When W at an interstitial site (W_i) in m-hafnia (charge -3, spin 1/2, about C1 symmetry, nucleus: W with 4 O at 2.09 to 2.23 Å and 6 Hf at 2.57 to 2.75 Å, part of the defect and with the most spin) is calculated with HSE06 (remark: transition-metal guests' couplings missed their lab check; this charge is never the stable one; much of the isotropic part may be the PAW potential's error; the PAW potential made test molecules' isotropic parts too large; the orbital term is left out, and may be large; the isotropic part lacks core polarization; in a test radical the isotropic part was over 25% off the all-electron value), the ¹⁸³W hyperfine tensor principal value of smallest magnitude is 330 MHz, the intermediate-magnitude principal value of A(¹⁸³W) is 352 MHz and the A(¹⁸³W) principal value (largest in magnitude) is 413 MHz.